With r2SCAN+rVV10, we obtain for acetylacetone (enol) adsorbed on α-quartz SiO2(0001) with 9.7 F per nm² (coverage 0.70 per nm², intact) a slab deformation energy of 0.05 eV, an adsorbate deformation energy of 0.01 eV, an adsorbate-surface interaction energy E_int at the adsorbed geometry of -0.50 eV and an adsorption energy contribution from nonlocal vdW correlation of -0.26 eV. With r2SCAN+rVV10, we obtain for BCl3 adsorbed on bare Si(111), with adatoms and rest atoms (2×2) (coverage 0.65 per nm², intact) (remark: at best metastable, as a reacted form is lower in r2SCAN+rVV10) a slab deformation energy of 0.16 eV, an adsorbate deformation energy of 1.49 eV, an adsorbate-surface interaction energy E_int at the adsorbed geometry of -3.05 eV, an adsorption energy contribution from nonlocal vdW correlation of -0.31 eV, a change in zero-point energy upon adsorption of 0.00 eV and a maximum adsorbate vibrational wavenumber (harmonic approximation) of 671 cm⁻¹. With r2SCAN+rVV10, we obtain for WF6 adsorbed on bare WC(0001), ending in W (coverage 1.14 per nm², intact) (remark: at best metastable, as a reacted form is lower in r2SCAN+rVV10) a slab deformation energy of 0.25 eV, an adsorbate deformation energy of 2.84 eV, an adsorbate-surface interaction energy E_int at the adsorbed geometry of -4.92 eV and an adsorption energy contribution from nonlocal vdW correlation of -0.53 eV.